DFT results

| Crystal | Case | Method | Remark | ¹¹⁵In NMR quadrupolar coupling parameter C_Q [MHz] |
|---|---|---|---|---|
| amorphous form of InGaZnO4 | In atom (bonded to 5 O; 3.90 Å from the defect) at interstitial H (charge -1; as a hydroxyl; nearest metals Zn at 2.3 Å, Ga at 2.3 Å, Ga at 2.5 Å, Ga at 2.6 Å and Zn at 2.9 Å) | LAK on r2SCAN geometries | such values missed their lab check, which had only other elements; a learned potential made the glass; it may ionize in a larger cell; metals trap two of the electrons, and in HSE06 such forms are almost never as stable as charge +1 | 295 |